Calculated properties

## Co2O(PO4) [C2/c], transition: Néel
r²SCAN linear response results
Curie-Weiss temperature by linear response: -226 K
magnon bandwidth by linear response: 169 meV
magnon speed by linear response: 33.3 km/s

## TaCoP [Pnma], transition: Curie
r²SCAN linear response results
Curie-Weiss temperature by linear response: 414 K
magnon bandwidth by linear response: 491 meV

## NaLiCoN [Amm2]
r²SCAN linear response results
Curie-Weiss temperature by linear response: -1049 K

## VF2 [P-31m], transition: Curie
r²SCAN linear response results
Curie-Weiss temperature by linear response: -323 K
measured: VF2 (tetragonal, P42/mnm): Curie-Weiss temperature -80 K

## TiMn [Pm-3m], transition: Curie
PBE linear response results
Curie-Weiss temperature by linear response: 533 K
magnon bandwidth by linear response: 597 meV

## Mn3Ni8Cu2Ga3 [Pmmm], transition: Curie
PBE linear response results
Curie-Weiss temperature by linear response: 486 K
magnon bandwidth by linear response: 89 meV
spin-wave stiffness by linear response: 337 meV Å²

## MgMn19O20 [I-4], transition: Curie
r²SCAN+U linear response results
Curie-Weiss temperature by linear response: -999 K

## KCoF4 [Cmcm], transition: Néel
r²SCAN linear response results
Curie-Weiss temperature by linear response: -506 K
magnon bandwidth by linear response: 75 meV
magnon speed by linear response: 32.0 km/s

## ilmenite-type NiMnO3, transition: Curie
PBE+U linear response results
Curie-Weiss temperature by linear response: -75 K
magnon bandwidth by linear response: 72 meV
spin-wave stiffness by linear response: 435 meV Å²

## Mn2Fe2Se5 [Cm], transition: Curie
r²SCAN linear response results
Curie-Weiss temperature by linear response: -2008 K

## Rb2Cr3S4 [Cm], transition: Néel
PBE+U linear response results
Curie-Weiss temperature by linear response: -489 K
magnon bandwidth by linear response: 70 meV
magnon speed by linear response: 19.5 km/s

## Bi2FeAlO6 [R3], transition: Néel
r²SCAN linear response results
Curie-Weiss temperature by linear response: -86 K

## KBaFe2O6 [P4/mmm], transition: Curie
r²SCAN linear response results
Curie-Weiss temperature by linear response: 931 K
magnon bandwidth by linear response: 235 meV

## Sr2CrO3 [Immm], transition: Néel
r²SCAN linear response results
Curie-Weiss temperature by linear response: -690 K
magnon bandwidth by linear response: 107 meV
magnon speed by linear response: 48.3 km/s

## LiZnMn2S4 [Pc], transition: Curie
r²SCAN linear response results
Curie-Weiss temperature by linear response: 154 K

## Cs2NaWCl6 [Fm-3m], transition: Néel
r²SCAN linear response results
Curie-Weiss temperature by linear response: -41 K
magnon bandwidth by linear response: 5 meV
magnon speed by linear response: 3.7 km/s